Computed values

Formula  Space group  System  Functional  Remark  Result
monoclinic HfO2  -  tin incorporated on the hafnium sublattice next to titanium incorporated on the hafnium sublattice (SnHf–TiHf), charge +1, spin 1/2, about C1 symmetry, nucleus: O with 1 Ti at 1.89 Å and 2 Hf at 2.16 to 2.21 Å, 2.58 Å from the atom with the most spin  r2SCAN on HSE06 geometries  in a test radical the isotropic part was over 25% off the all-electron value  Fermi contact hyperfine coupling a_iso of ¹⁷O -21.1 MHz; ¹⁷O dipolar hyperfine coupling T (A∥ = a_iso + 2T) -18.5 MHz
θ-Al2O3  C2/m  N on O's site next to interstitial H, charge +1, spin 1/2, on the O site with 3 Al at a mean 1.79 Å, about C1 symmetry, nucleus: O with 3 Al at 1.75 to 1.89 Å, 2.6 Å from the atom with the most spin  PBEsol on HSE06 geometries  this charge is never the stable one  Fermi contact hyperfine coupling a_iso of ¹⁷O -18.8 MHz; ¹⁷O dipolar hyperfine coupling T (A∥ = a_iso + 2T) -13.0 MHz; ¹⁷O quadrupole coupling constant 2.54 MHz; Voronoi atomic spin population ρ 0.079 electrons
InGaZnO4  P2/m  W on In's site next to a vacancy of Ga, Ga and Zn ordered in rows, charge -1, spin 1/2, on the In site with 6 O at a mean 2.19 Å, about C1 symmetry, nucleus: O with 1 W at 1.98 Å, 1 Zn at 2.08 Å and 2 In at 2.22 to 2.23 Å, 1.98 Å from the atom with the most spin  PBEsol on HSE06 geometries  sensitive to the k-mesh  Fermi contact hyperfine coupling a_iso of ¹⁷O -5.01 MHz; ¹⁷O dipolar hyperfine coupling T (A∥ = a_iso + 2T) -5.54 MHz; ¹⁷O quadrupole coupling constant 0.92 MHz; Voronoi atomic spin population ρ 0.048 electrons
tetragonal GeO2  -  arsenic incorporated on the germanium sublattice next to fluorine incorporated on the oxygen sublattice (AsGe–FO), charge +1, spin 1/2, about Cs symmetry, nucleus: O with 1 As at 1.78 Å and 2 Ge at 1.93 to 1.95 Å, 1.78 Å from the atom with the most spin  DD-PBE0 on HSE06 geometries  this charge is never the stable one  Fermi contact hyperfine coupling a_iso of ¹⁷O -22.8 MHz; ¹⁷O dipolar hyperfine coupling T (A∥ = a_iso + 2T) -5.58 MHz; ¹⁷O quadrupole coupling constant 8.46 MHz; Voronoi atomic spin population ρ 0.028 electrons
rock salt MgO  -  lithium incorporated on the magnesium sublattice next to nitrogen incorporated on the oxygen sublattice (LiMg–NO), charge +1, spin 1/2, about C1 symmetry, nucleus: O with 6 Mg at 2.09 to 2.14 Å, 2.79 Å from the atom with the most spin  PBEsol on HSE06 geometries  this charge is never the stable one  Fermi contact hyperfine coupling a_iso of ¹⁷O -0.32 MHz; ¹⁷O dipolar hyperfine coupling T (A∥ = a_iso + 2T) -3.07 MHz; ¹⁷O quadrupole coupling constant -0.71 MHz; Voronoi atomic spin population ρ 0.018 electrons
sinoite (Si2N2O)  -  phosphorus incorporated on the silicon sublattice next to phosphorus incorporated on the silicon sublattice (PSi–PSi), charge -1, spin 1/2, about C1 symmetry, nucleus: O with 2 Si at 1.62 Å, 3.16 Å from the atom with the most spin  PBEsol on HSE06 geometries  this charge is never the stable one  Fermi contact hyperfine coupling a_iso of ¹⁷O -15.9 MHz; ¹⁷O dipolar hyperfine coupling T (A∥ = a_iso + 2T) -3.67 MHz; ¹⁷O quadrupole coupling constant -5.20 MHz; Voronoi atomic spin population ρ 0.041 electrons
monoclinic Ga2O3  -  beryllium incorporated on the gallium sublattice next to chlorine incorporated on the oxygen sublattice (BeGa–ClO), charge +1, spin 1/2, on the Ga site with 4 O at a mean 1.84 Å and the O site with 3 Ga at a mean 1.91 Å, about C1 symmetry, nucleus: O with 1 Be at 1.68 Å and 2 Ga at 1.94 to 2.10 Å, with the most spin  PBEsol on HSE06 geometries  -  Fermi contact hyperfine coupling a_iso of ¹⁷O -38.9 MHz; ¹⁷O dipolar hyperfine coupling T (A∥ = a_iso + 2T) -75.4 MHz; ¹⁷O quadrupole coupling constant -4.21 MHz; Voronoi atomic spin population ρ 0.484 electrons
monoclinic ZrO2  -  aluminum incorporated on the zirconium sublattice next to tantalum incorporated on the zirconium sublattice (AlZr–TaZr), charge +1, spin 1/2, about C1 symmetry, nucleus: O with 1 Al at 2.07 Å and 2 Zr at 2.31 to 2.36 Å, with the most spin  PBEsol on HSE06 geometries  a lower, rearranged state exists  Fermi contact hyperfine coupling a_iso of ¹⁷O -25.2 MHz; ¹⁷O dipolar hyperfine coupling T (A∥ = a_iso + 2T) -91.1 MHz; ¹⁷O quadrupole coupling constant -9.22 MHz; Voronoi atomic spin population ρ 0.632 electrons
A-La2O3  -  germanium incorporated on the lanthanum sublattice (GeLa), charge 0, spin 1/2, about C3v symmetry, nucleus: O with 1 Ge at 1.93 Å and 3 La at 2.51 to 2.56 Å, 1.93 Å from the atom with the most spin, mean of 3 alike  DFT-HSE06  this charge is never the stable one  Fermi contact hyperfine coupling a_iso of ¹⁷O -101 MHz; ¹⁷O dipolar hyperfine coupling T (A∥ = a_iso + 2T) -20.2 MHz; ¹⁷O quadrupole coupling constant -4.63 MHz; electric field gradient asymmetry parameter 0.07; Voronoi atomic spin population ρ 0.139 electrons; local s-channel spin population (PAW-sphere projection) 0.012 electrons
HfSiO4  I41/amd, no. 141  germanium incorporated on the hafnium sublattice (GeHf), charge +1, spin 1/2, about C1 symmetry, nucleus: O with 1 Si at 1.68 Å, 1 Ge at 1.93 Å and 1 Hf at 2.37 Å, 2.62 Å from the atom with the most spin  DFT-HSE06  -  Fermi contact hyperfine coupling a_iso of ¹⁷O -6.46 MHz; ¹⁷O dipolar hyperfine coupling T (A∥ = a_iso + 2T) -3.55 MHz; Voronoi atomic spin population ρ 0.018 electrons; local s-channel spin population (PAW-sphere projection) 0.001 electrons; p-projected spin magnetization within the atom's PAW sphere 0.016 electrons
cubic Y2O3  -  zinc incorporated on the yttrium sublattice (ZnY), charge +1, spin 1, on the Y site with 6 O at a mean 2.28 Å, about C2 symmetry, nucleus: O with 4 Y at 2.24 to 2.38 Å, 2.8 Å from the atom with the most spin, mean of 2 alike  PBEsol on HSE06 geometries  a lower, rearranged state exists  Fermi contact hyperfine coupling a_iso of ¹⁷O -5.03 MHz; ¹⁷O dipolar hyperfine coupling T (A∥ = a_iso + 2T) -9.50 MHz; Voronoi atomic spin population ρ 0.126 electrons
tetragonal SrTiO3  I4/mcm  Pt on Ti's site, charge +1, spin 1/2, about C1 symmetry, nucleus: O with 1 Pt at 1.95 Å, 1 Ti at 2.01 Å and 2 Sr at 2.65 to 2.69 Å, 1.95 Å from the atom with the most spin  PBEsol on HSE06 geometries  some of the distortion may be the host's own  Fermi contact hyperfine coupling a_iso of ¹⁷O -2.19 MHz; ¹⁷O dipolar hyperfine coupling T (A∥ = a_iso + 2T) -13.4 MHz; ¹⁷O quadrupole coupling constant -6.31 MHz; Voronoi atomic spin population ρ 0.090 electrons
HfZrO4  Pc, no. 7  fluorine incorporated on the oxygen sublattice next to fluorine incorporated on the oxygen sublattice (FO–FO), polar orthorhombic phase, Hf and Zr in alternate (001) planes, charge -1, spin 1/2, on the O site with 1 Hf and 2 Zr at a mean 2.11 Å and the O site with 1 Hf and 2 Zr at a mean 2.11 Å, about C1 symmetry, nucleus: O with 2 Hf at 2.04 to 2.07 Å and 2 Zr at 2.18 to 2.83 Å, 2.18 Å from the atom with the most spin  DD-PBE0 on HSE06 geometries  this charge is never the stable one  Fermi contact hyperfine coupling a_iso of ¹⁷O -6.32 MHz; ¹⁷O dipolar hyperfine coupling T (A∥ = a_iso + 2T) -5.73 MHz; ¹⁷O quadrupole coupling constant 1.68 MHz; Voronoi atomic spin population ρ 0.070 electrons
alpha-quartz SiO2  P3221  B on Si's site next to interstitial Na, charge +1, spin 1/2, about C1 symmetry, nucleus: O with 1 B at 1.36 Å and 1 Si at 1.61 Å, 2.8 Å from the atom with the most spin  r2SCAN on HSE06 geometries  not fully relaxed; in a test radical the isotropic part was over 25% off the all-electron value  Fermi contact hyperfine coupling a_iso of ¹⁷O -4.27 MHz; ¹⁷O dipolar hyperfine coupling T (A∥ = a_iso + 2T) -4.67 MHz
bixbyite In2O3  Ia-3  Hf on In's site next to interstitial O, charge 0, spin 1/2, on the In site with 6 O at a mean 2.19 Å, about C1 symmetry, nucleus: O with 1 Hf at 2.01 Å, 1 O at 2.09 Å and 1 In at 2.10 Å, part of the defect and with the most spin  DD-PBE0 on HSE06 geometries  this charge is never the stable one  Fermi contact hyperfine coupling a_iso of ¹⁷O -45.9 MHz; ¹⁷O dipolar hyperfine coupling T (A∥ = a_iso + 2T) -92.0 MHz; ¹⁷O quadrupole coupling constant -9.51 MHz; Voronoi atomic spin population ρ 0.571 electrons
ZrSiO4  I41/amd  N on O's site next to P on Si's site, charge -1, spin 1/2, about C1 symmetry, nucleus: O with 1 Si at 1.61 Å and 2 Zr at 2.19 to 2.22 Å, 2.22 Å from the atom with the most spin  DFT-HSE06  this charge is never the stable one  Fermi contact hyperfine coupling a_iso of ¹⁷O 6.31 MHz; ¹⁷O dipolar hyperfine coupling T (A∥ = a_iso + 2T) -1.71 MHz; Voronoi atomic spin population ρ 0.040 electrons; local s-channel spin population (PAW-sphere projection) -0.001 electrons; p-projected spin magnetization within the atom's PAW sphere 0.001 electrons
wurtzite ZnO  P63mc, no. 186  copper incorporated on the zinc sublattice next to gallium incorporated on the zinc sublattice (CuZn–GaZn), charge +1, spin 1/2, about C1 symmetry, nucleus: O with 1 Cu at 1.92 Å and 3 Zn at 1.95 to 2.00 Å, 1.92 Å from the atom with the most spin  PBEsol on HSE06 geometries  -  Fermi contact hyperfine coupling a_iso of ¹⁷O -9.86 MHz; ¹⁷O dipolar hyperfine coupling T (A∥ = a_iso + 2T) -14.4 MHz; ¹⁷O quadrupole coupling constant -1.41 MHz; Voronoi atomic spin population ρ 0.086 electrons